At the r2SCAN level, C14 Laves phase YRe2 shows a mean atomic volume of 18.6 Å^3/atom.
According to r2SCAN+U, Na3NiRh3O8 in R-3m, No. 166 has a formation energy of -1.35 eV atom⁻¹.
At the r2SCAN+U level, LiV3O(PO4)3 in P21/m shows a theoretical smallest direct gap of 0.90 eV.
At the r2SCAN level, Co4GaS8 in F-43m, No. 216 shows a σ_abs/V for a small spherical nanoparticle in water at λ = 400–700 nm of 15 μm²/μm³ and a σ_abs/V for a small spherical nanoparticle in water at λ = 700–1350 nm of 3.1 μm²/μm³.
According to r2SCAN, V2CoAl in I4/mmm, No. 139 has an average imaginary part of the interband relative permittivity (800–2500 nm) of 39.
At the r2SCAN+U level, CaMn3(P2O7)2 in P2_1/c, No. 14 shows a conduction-band effective mass 10° off the bc-plane normal of 0.49 m_e, an electron effective mass in a direction tilted 10 degrees from the c axis of 0.52 m_e and an electron effective mass along [010] of 0.54 m_e.
At the r2SCAN+U level, PbNpOsO6 in P-31c shows a magnitude of the spin contribution to the neptunium magnetic moment in the presence of SOC of 1.76 μ_B and a magnitude of the spin contribution to the osmium magnetic moment in the presence of SOC of 1.17 μ_B.
According to r2SCAN+rVV10, Ba2MnGaTe5 in Cmc2_1, No. 36 has a total magnetic moment per atom of 0.44 μB per atom.
At the r2SCAN level, La2NiPd3Al4 in P-4m2, No. 115 shows a theoretical density of 6.58 g cm⁻³.
According to r2SCAN, MgTi2Pd9 in P4/mmm, No. 123 has a theoretical energy gap of 0.00 eV.
At the r2SCAN+rVV10 level, Na3La2SmS6 in C2/m, No. 12 shows an avg. Bader charge (Na) of 0.87 e, an avg. Bader charge (La) of 1.91 e, an avg. Bader charge (Sm) of 1.95 e and an avg. Bader charge (S) of -1.39 e.
According to r2SCAN, WCoNi4 in C2/m, No. 12 (remark: metallic, and in good metals electrons carry most of the heat) has a Pugh's ratio B/G of 2.38, a P-wave velocity VP of 5.75 km/s, a shear sound velocity of 2.99 km/s, a Debye-averaged speed of sound of 3.34 km/s, a ΘD of 443 K and a minimal lattice thermal conductivity (k_min) of 1.3 W m⁻¹ K⁻¹.